[GGA-PBEsol] monoclinic Ni3Cu (C2/m, no. 12), (010) surface, slab thickness = 6.2 Å: net magnetization = 0.46 Bohr magnetons per atom
[r2SCAN50] RbCN5O2 (P1): calculated largest Eg near the Fermi energy = 7.586 eV, calculated ε(lowest unoccupied) − ε(highest occupied) = 7.586 eV